Calculated properties

Q: What does DFT-r2SCAN give for tetragonal ordered HfVSi0.5Ge0.5 [I4mm, No. 107]?
A: The near-Fermi-level density of states (DOS, window half-width ≈ 0.2 eV) is 0.464 states/eV per atom.

Q: What does DFT (LDA) give for triclinic C26H10N4 [P-1, No. 2] (at a pressure of 8 GPa)?
A: The theoretical energy gap is 0.19 eV.

As measured, unstrained RbF (Fm-3m) has an electronic permittivity of 1.93 (square of refractive index). As measured, unstrained RbF (cubic, Fm-3m) has a refractive index of 1.396 (at 589 nm).
Q: What does DFT-PBEsol give for B1 RbF (uniaxially strained by +1% along [001])?
A: The lowest optical-branch frequency at the BZ center (negative for an imaginary mode) is 136.1 1/cm, the ε∞ (isotropic average) is 2.137, the static refractive index n(0) averaged over directions is 1.462 and the optical anisotropy Δn (ne − no) is -0.002.

In the lab, unstrained Se0.5Te0.5 (alloy, P3121) shows an optical gap of 0.75 eV (approximate, nominal composition, optical absorption).
Q: What does MN12-SX give for SeTe [C2/m] (+1% biaxial strain in the (001) plane)?
A: The theoretical energy gap is 0.00 eV.

Task: estimate the DFT-HSE06 result for rhombohedral SrBi2SnO6 [R3, No. 146] (ε_biax = -0.8% in the (10-10) plane).
Answer: length of lattice vector c 15.13 Å, mass density 7.065 g/cm^3, mean nearest-neighbor separation 2.114 Å, shortest Bi–X distance (X in the first shell) 2.090 Å, maximum first-shell Bi–neighbour separation r_max 3.192 Å and perpendicular strain ε⊥ along the (10-10) normal 8.771 %

Task: estimate the N12-SX result for Hf2SnS5Se [P3m1].
Answer: theoretical energy gap 1.29 eV

Task: estimate the rVV10 result for C2N2S [Pbca] (+1% biaxial strain in the (100) plane).
Answer: strain energy 0.244 meV per atom and mean in-plane stress σ∥ (positive = tensile) 0.224 GPa

Q: What does DFT-PBEsol give for LaRu2FeO6 [R3] (remark: doubtful)?
A: The average volume per atom is 11.3 Å³/atom.